When YFeSi2 in Cmcm is calculated with r2SCAN, the density ρ is 4.98 g/cm^3, the signed distance to the hull of all other phases (positive above) is 27 meV per atom, the cohesive energy is 5.13 eV per atom and the density of states at the Fermi energy is 0.30 per eV per atom.
In the lab, LiBO2 (phase not stated) shows a density of 2.18 g/cm³ (298 K, monoclinic). We ran r2SCAN on tetragonal lithium metaborate and found that its density ρ is 2.90 g/cm^3, its signed distance to the hull of all other phases (positive above) is -25 meV per atom and its cohesive energy is 5.92 eV per atom.
We ran r2SCAN+rVV10 on Fe2SiO3Se in Ima2 and found that its density ρ is 3.87 g/cm^3, its signed distance to the hull of all other phases (positive above) is 276 meV per atom, its cohesive energy is 5.26 eV per atom and its density of states at the Fermi energy is 0.07 per eV per atom.
We ran r2SCAN on Sc3RhB2 in Pmmm and found that its density ρ is 4.93 g/cm^3, its signed distance to the hull of all other phases (positive above) is 77 meV per atom, its cohesive energy is 5.73 eV per atom and its density of states at the Fermi energy is 0.41 per eV per atom.
Measurements on Zr3Si2 (P4/mbm) find a density of 5.9 g/cm³ (tetragonal, theoretical density). When Zr3Si2 in P4/mbm is calculated with r2SCAN, the density ρ is 5.85 g/cm^3, the cohesive energy is 6.21 eV per atom and the density of states at the Fermi energy is 0.762 per eV per atom.
We ran r2SCAN on Ba3ScInN4 in P-1 and found that its density ρ is 4.75 g/cm^3, its signed distance to the hull of all other phases (positive above) is 110 meV per atom, its cohesive energy is 4.41 eV per atom and its density of states at the Fermi energy is 0.24 per eV per atom.
When Mg2Nb3W5 in Cmme is calculated with r2SCAN, the density ρ is 11.98 g/cm^3, the signed distance to the hull of all other phases (positive above) is 49 meV per atom, the cohesive energy is 6.26 eV per atom and the density of states at the Fermi energy is 0.45 per eV per atom.
When InSn2As in Pmmn is calculated with r2SCAN+rVV10, the density ρ is 5.60 g/cm^3, the signed distance to the hull of all other phases (positive above) is 78 meV per atom, the cohesive energy is 3.26 eV per atom and the density of states at the Fermi energy is 0.04 per eV per atom.